First-principles data

TaNb2VO10 (Pm) / DFT (r2SCAN) (remark: doubtful) / mean electron mass 2.72 electron masses
Na$_{5}$LiF$_{6}$ (C2/m, no. 12), -1.5% uniaxial deformation along [100] / DFT-PBE / mean electron mass 0.59 electron masses